- clean rhodium (111) surface, ordered monolayer of the thiol C11H24OS (R-SH → RS* + ½ H2, R = 11-hydroxyundecyl): optB88-vdW on rev-vdW-DF2 geometries (remark: not checked against measurements; a small difference, which magnifies errors) incremental reaction energy per added molecule (4.02 → 4.60 nm⁻², negative if exothermic) -2.5 eV, incremental reaction energy per added molecule (4.60 → 5.36 nm⁻², negative if exothermic) -2.2 eV
- bare rutile TiO2(110), ordered monolayer of the sulfonic acid C12H26O3S (R-SO3H → RSO3* + H*, R = dodecyl, H* on a surface anion): BEEF-vdW on rev-vdW-DF2 geometries (remark: not checked against measurements; sensitive to the slab's thickness; a small difference, which magnifies errors; at one density or more, not every molecule is bonded to the surface; at one density or more, protons moved, so the layer isn't quite the equation's product) incremental reaction energy per added molecule (3.49 → 5.23 nm⁻², negative if exothermic) -0.8 eV
- bare (001)-oriented monoclinic ZrO$_{2}$ surface, ordered monolayer of the thiol C4H10S (R-SH → RS* + H*, R = butyl, H* on a surface anion): r2SCAN+rVV10 on rev-vdW-DF2 geometries (remark: not checked against measurements; the surface may rebuild to a lower form; a small difference, which magnifies errors) incremental reaction energy per added molecule (2.48 → 3.73 nm⁻², negative if exothermic) -1.6 eV
- clean NiAl(110) surface, ordered monolayer of the carboxylic acid C5H10O2 (R-COOH → RCOO* + ½ H2, R = butyl): rev-vdW-DF2 (remark: not checked against measurements; a small difference, which magnifies errors) incremental reaction energy per added molecule (3.46 → 4.33 nm⁻², negative if exothermic) -2.0 eV